At the PBEsol level, AlGa₂P₃ (space group P3m1, No. 156) (+2% uniaxial deformation along [0001], cell otherwise fixed) shows a computed smallest direct gap of 1.752 eV.
According to PET-MAD-S 1.6 (machine-learned potential), a sheet of Zr₃Hf₂S₁₀ has a lowest optical phonon at the zone centre (negative if imaginary) of 27.42 cm⁻¹.